First-principles data

Task: estimate the PBEsol result for RbZnAs [P4/nmm, tetragonal].
Answer: ΔHf -0.40 eV atom⁻¹

Q: What does HSE06 give for Hf2Nb2C3N [Pmmm, orthorhombic] (remark: doubtful: it includes the strain energy of another functional's geometry)?
A: The ΔHf is -1.09 eV atom⁻¹.

Task: estimate the r2SCAN result for LiCuGa2Se2S2 [C2, monoclinic].
Answer: ΔHf -0.87 eV atom⁻¹

Q: What does LDA give for NbTaAl6 [C2/m, monoclinic] (remark: doubtful: it includes the strain energy of another functional's geometry)?
A: The ΔHf is -0.38 eV atom⁻¹.

Q: What does PBEsol give for CaIr2SiSn [I4mm, tetragonal]?
A: The ΔHf is -0.68 eV atom⁻¹.

Task: estimate the HSE06 result for ScGe [Pnma, orthorhombic] (remark: doubtful: it includes the strain energy of another functional's geometry).
Answer: ΔHf -0.89 eV atom⁻¹

Q: What does LDA give for SnPbInI7 [Cm, monoclinic]?
A: The ΔHf is -0.87 eV atom⁻¹.

Task: estimate the PBEsol result for VCr [Pm-3m, cubic].
Answer: ΔHf -0.09 eV atom⁻¹

Q: What does PBEsol give for GeTe2 [Pbcn]?
A: The ΔHf is 0.04 eV atom⁻¹.

Task: estimate the r2SCAN result for BaCaHg2Al2 [P-3m1, trigonal].
Answer: ΔHf -0.46 eV atom⁻¹

Task: estimate the SevenNet-l3i5 (machine-learned potential) result for ScInAl2O6 [P-3m1, trigonal].
Answer: ΔHf -2.77 eV atom⁻¹

Task: estimate the PBEsol result for Ni5Sn [Cmmm, orthorhombic].
Answer: ΔHf -0.11 eV atom⁻¹